Calculated properties

Q: What does HSE06 hybrid DFT give for Rb2UNpSe6 (Fm-3m)?
A: The computed band-gap energy is 0.7 eV.

Task: estimate the HSE06 hybrid DFT result for BaGaBi (#156).
Answer: computed band-gap energy 0.4 eV

Task: estimate the r2SCAN+rVV10 result for C20H18 (#2).
Answer: computed band-gap energy 3.7 eV

Task: estimate the r2SCAN+rVV10 result for C12H8Br2GeN2 (#15).
Answer: computed band-gap energy 1.6 eV